Within r2SCAN+rVV10, the reaction MoCl5 → MoCl4* + Cl* at a full inhibitor layer of p-toluidine (bound by toluidine → C7H8N* + ½ H2; 5.6 per nm²) on pristine TiN(100) (cell footprint 1.78 nm²) (remark: not checked against measurements; the top may be a constrained point on the way into the layer) is found to have a transition-state energy referenced to the reactants at infinite separation of 5.75 eV and a change in transition-state energy on inhibition, inhibited minus uninhibited, most favourable site on each surface of 11.38 eV.

Within optB88-vdW//r2SCAN+rVV10, the reaction [C6H6N]* + TiBr4 → Br* + [C6H6N]TiBr3 at a full inhibitor layer of aniline (bound by aniline → C6H6N* + ½ H2; 5.4 per nm²) on bare Cu(111) (1.48 nm² cell) (remark: not checked against measurements; a lower path may exist; from a constrained structure, not a true saddle) is found to have a transition-state energy referenced to the reactants at infinite separation of 5.51 eV and an activation barrier from the adsorbed state of 6.06 eV.

The reaction Ru(EtCp)2 → C14H17Ru* + H* (by C-H scission; Ru(EtCp)2 = bis(ethylcyclopentadienyl)ruthenium) at a full inhibitor layer of acetone (bound by acetone → C3H5O* + ½ H2; 4.4 per nm²) on clean Ru(0001) surface (cell footprint 1.57 nm²) was studied in r2SCAN+rVV10 (remark: not checked against measurements; a spectator ligand has slipped on or left its metal; an unconfirmed saddle; the inhibitors move aside, over an unknown barrier), where its transition-state energy referenced to the reactants at infinite separation equals 2.23 eV, its activation barrier from the adsorbed state equals 3.05 eV and its change in transition-state energy on inhibition, inhibited minus uninhibited, most favourable site on each surface equals 4.53 eV.

The reaction Y(MeCp)3 → C18H20Y* + H* (by C-H scission; Y(MeCp)3 = tris(methylcyclopentadienyl)yttrium) on clean W(110) surface (cell footprint 1.13 nm²) was studied in optB88-vdW//r2SCAN+rVV10 (remark: r2SCAN+rVV10 missed its lab check on barriers; crowded by its periodic images), where its transition-state energy referenced to the reactants at infinite separation equals -2.97 eV.